Task: estimate the DFT-PBEsol result for a Se-for-N substitution in iron mononitride in I4̄m2 (under +2.4% of biaxial strain in the (001) plane, 25% Se).
Answer: unit cell dimension a 3.032 angstrom, lattice parameter c 4.592 angstrom, avg. dopant–NN distance (4 neighbors) 2.244 angstrom and volume change per atom 13.49 %

Task: estimate the DFT-HSE06 result for ZnCdTe2 in I-42d.
Answer: calculated largest eigenvalue gap in the neighborhood of the Fermi level 1.873 eV and calculated E_gap (HOMO-LUMO) 1.873 eV

Task: estimate the revPBE result for V₃CrTe₆ in R3̄ (remark: doubtful: it includes the strain energy of another functional's geometry).
Answer: ΔH_mix relative to V₂Te₃ (R3̄) and Cr₂Te₃ (R3̄) -3.755 meV/atom

Task: estimate the DFT-PBEsol result for W3Ag2 in Fmmm.
Answer: atomic volume 16.1 Å³ per atom

Q: What does DFT-PBE give for a (101̄0) slab of hcp zinc metal (11.4 Å film)?
A: The surface energy is 0.66 J/m².
Experimentally, Zn (P63/mmc) has a mean surface energy of 0.83 J/m² (at melting point).

Q: What does DFT-r2SCAN give for a Zr-for-Y substitution (site 2 of 2) in Y₂TaNbO₈ in C2 (1 in 4)?
A: The calculated largest eigenvalue gap in the neighborhood of the Fermi level is 3.283 eV and the calculated E_gap (HOMO-LUMO) is 0.450 eV.

Task: estimate the MACE-MPA-0 (machine-learned potential) result for a neutral H interstitial in SnGe7 in Pmm2 (32-atom cell, Sn-rich).
Answer: E_form 0.96 eV

Q: What does DFT (LDA) give for a (100) slab of Si₉C in Imm2 (5.5 Å film) (remark: doubtful: it includes the strain energy of another functional's geometry)?
A: The surface energy is 1.42 J/m².

Task: estimate the DFT-PBE result for a (110) slab of CoCuAl₂ in P4/mmm (4.0 Å film) (remark: doubtful: it includes the strain energy of another functional's geometry).
Answer: surface energy 1.55 J/m²

Q: What does DFT (LDA) give for a slab model of the (112̄0) surface of yttrium monoaluminate (about 11 Å thick (on the ordered crystal's own axes), with S for the outermost O)?
A: The calculated direct gap E_g,dir is 3.110 eV.

Q: What does DFT-PBE give for a C-for-N substitution (site 1 of 2) in orthorhombic magnesium silicon nitride in Pna2₁ (1 in 16)?
A: The M_tot per cell is 1 μ_B and the maximum local spin moment is 0.675 μ_B.

Task: estimate the DFT (LDA) result for BePdF₆ in R3̄ (remark: doubtful).
Answer: electron effective mass 3.61 mₑ

Q: What does DFT-HSE06 give for a Ge-for-Sb substitution in hexagonal trirubidium antimonide (1 in 6)?
A: The maximum local spin moment is 0.243 μ_B.

Q: What does optB88-vdW give for a (001) slab of AuCuSn₂ in Pnnm (8.8 Å film)?
A: The work function Φ is 4.65 eV.

Task: estimate the PBE0 result for ZnFe2O4 in I41/amd.
Answer: calculated largest eigenvalue gap in the neighborhood of the Fermi level 3.480 eV, calculated E_gap (HOMO-LUMO) 3.480 eV and maximum local spin moment 4.220 μ_B
Experimentally, ZnFe2O4 (Fd-3m) has an optical gap of 1.92 eV and an ordered moment of 4 μB (for Fe, 4.2 K).

Task: estimate the PW91 result for RuOs3 in Imm2 (remark: doubtful: it includes the strain energy of another functional's geometry).
Answer: mixing enthalpy (reference states: Os and Ru, both in space group P63/mmc) -5.850 meV/atom

Task: estimate the MACE-MPA-0 (machine-learned potential) result for a neutral vacant In site (next to 3 As and 1 Sb) in In₃Al₂As₃Sb₂ in Cm (30-atom cell, from the pure elements).
Answer: E_form 1.82 eV

Q: What does DFT-PBE give for CdZn₅TeS₂Se₃ in Cm (remark: doubtful: it includes the strain energy of another functional's geometry)?
A: The ΔH_mix relative to CdZn₅S₃Se₃ (Cm) and CdZn₅Te₃Se₃ (Cm) is 14.56 meV/atom.

Task: estimate the PBE+D3 result for Se substituting for Cl in Na3OCl in Pm-3m (1 in 8) (remark: doubtful: it includes the strain energy of another functional's geometry).
Answer: substitution energy E_sub 2.57 eV

Task: estimate the rSCAN result for the (11-20) surface of In2Ga3P5 in R3m (4.0 Å film).
Answer: calculated electronic band gap 2.05 eV
Experiment gives Ga0.6In0.4P (alloy, F-43m) an optical gap of 1.85 eV (continuous film 3-3.5 nm thick on GaP(111), ion-implanted and annealed, light absorption edge extrapolation).

Q: What does HSE06@PBE give for a neutral vacant S site (next to 3 Hg and 1 Zn) in CdHgZn₂S₄ in P3m1 (under +2.4% of biaxial strain in the (0001) plane, 32-atom cell)?
A: The calculated largest eigenvalue gap in the neighborhood of the Fermi level is 1.752 eV and the calculated E_gap (HOMO-LUMO) is 1.752 eV.

Q: What does DFT-PBE give for Cd₂Al₃CrS₈ in R3̄m?
A: The formation energy is -0.91 eV per atom.

Q: What does DFT-PBEsol give for a (010) slab of FeTeS in Pmn2₁ (19.4 Å film) (remark: doubtful)?
A: The work function Φ is 4.86 eV.

Q: What does WC give for a (001) slab of rocksalt hafnium monocarbide (4.7 Å film) (remark: doubtful)?
A: The work function Φ is 3.17 eV.
Experimentally, HfC (Fm-3m) has a work function of 3.4 eV.